Calculations on Ta substituting for W in CrWN2 (Pmm2) (12.5% Ta) with DFT-PBEsol yield a D(E) averaged from about 0.4 eV below to about 0.4 eV above EF of 0.608 states/eV per atom.
Calculations on Pb substituting for Al in Fe2AlO4 spinel (Fd-3m) (1 in 4) with DFT-PBE yield a D(E) averaged from about 0.4 eV below to about 0.4 eV above EF of 0.467 states/eV per atom, a spin polarization ratio near the Fermi energy of -74.15 %, a net spin magnetic moment per cell of 35.18 Bohr magnetons and a maximum spin magnetic moment on a single atom of 3.840 Bohr magnetons.
With DFT-PBEsol, we obtain for a neutral rhenium-on-tungsten antisite defect in O6 Re1 W1 (P4/mmm) (32-atom simulation cell) a D(E) averaged from about 0.4 eV below to about 0.4 eV above EF of 0.195 states/eV per atom.
Calculations on N2 Ti1 Zr1 (R-3m) with DFT-PBEsol yield a D(E) averaged from about 0.4 eV below to about 0.4 eV above EF of 0.363 states/eV per atom.
With DFT-PBEsol, we obtain for C1 N1 Zr2 (R-3m) a D(E) averaged from about 0.4 eV below to about 0.4 eV above EF of 0.269 states/eV per atom.
With DFT-PBE, we obtain for Mn1 O4 V1 (Pmn2_1) a D(E) averaged from about 0.4 eV below to about 0.4 eV above EF of 0.334 states/eV per atom, a spin polarization ratio near the Fermi energy of 75.37 % and a maximum spin magnetic moment on a single atom of 2.471 Bohr magnetons.
With DFT (LDA), we obtain for Mo1 S4 Ta1 (P-6m2) a D(E) averaged from about 0.4 eV below to about 0.4 eV above EF of 0.336 states/eV per atom.
Calculations on the neutral cobalt vacancy in Al4 Co1 Ni1 Pt2 (Amm2) (+1.5% biaxial epitaxial strain on (001) (ordered-phase indexing), 32-atom simulation cell) with DFT-PBEsol yield a D(E) averaged from about 0.4 eV below to about 0.4 eV above EF of 0.451 states/eV per atom, a spin polarization ratio near the Fermi energy of -1.53 %, a net spin magnetic moment per cell of 0.698 Bohr magnetons and a maximum spin magnetic moment on a single atom of 0.382 Bohr magnetons.
Calculations on a neutral C vacancy (site 3 of 4) in MoSi3C4 (P3m1) (32-atom cell) with DFT (LDA) yield a D(E) averaged from about 0.4 eV below to about 0.4 eV above EF of 0.350 states/eV per atom.
With revTPSS, we obtain for C1 N2 Zr3 (P2_1/m) a D(E) averaged from about 0.4 eV below to about 0.4 eV above EF of 0.286 states/eV per atom.
Calculations on Al1 As1 Ga1 N1 (R3m) with AM05 yield a D(E) averaged from about 0.4 eV below to about 0.4 eV above EF of 0.145 states/eV per atom.
Calculations on C1 Ge1 Pb1 Si1 (I2_12_12_1) with vdW-DF-cx yield a D(E) averaged from about 0.4 eV below to about 0.4 eV above EF of 0.103 states/eV per atom.